formula & system & method & remark & result \\
\hline
silicon (Si) & carbon-hydrogen pair (C$_{\mathrm{i}}$–H$_{\mathrm{i}}$), charge -1, C1 symmetry, local vibrational mode: the 2nd highest of 6, a bend or wag of H across its bond to C & DFT-r2SCAN & - & harmonic wavenumber 1084 cm⁻¹; harmonic mode frequency ω (64-site supercell, Brillouin zone sampled at one point) 1084 cm⁻¹; harmonic wavenumber ν̃ with the defect's carbon-12 atom replaced by carbon-13 1080 cm⁻¹ \\
α-cristobalite SiO$_{2}$(101) slab bearing 4.9 single silanols (≡Si-OH) per square nanometer of surface & band of the Si-O stretch of O bonded to Mo and Si (mixed with the Mo-O stretch of O bonded to Mo and Si; motion of the slab's own bonds; one mode per cell) at the reacting site after the step O-H* + MoOCl4 → O-MoOCl3* + HCl, simulation cell of 1.6 nm² & rev-vdW-DF2 & such values missed their lab check in r2SCAN+rVV10; the product may have lower forms & harmonic wavenumber 935 cm⁻¹ \\